First-principles data

DFT (PBEsol) gives HfZrGeSi (space group P4/mmm) (remark: doubtful) an unscreened plasma frequency along c of 2.560 eV. DFT (PBEsol) gives ZrC2 (space group P6/mmm) (remark: doubtful) an unscreened plasma frequency along c of 7.397 eV. DFT (PBEsol) predicts that cobalt monoaluminide (space group P4/mmm) (lattice fixed to that of TiAl) has an unscreened plasma frequency along c of 5.955 eV, a ρ0λ averaged over transport directions of 7.846 10⁻¹⁶ Ω m², a basal-plane resistivity scaling figure of merit (ρ0λ) of 8.753 10⁻¹⁶ Ω m² and a ρλ along the c-axis of 6.499 10⁻¹⁶ Ω m². DFT (r2SCAN) gives the titanium hafnium carbide Ti2HfC3 (space group I4/mmm) (remark: doubtful) an unscreened plasma frequency along c of 3.505 eV.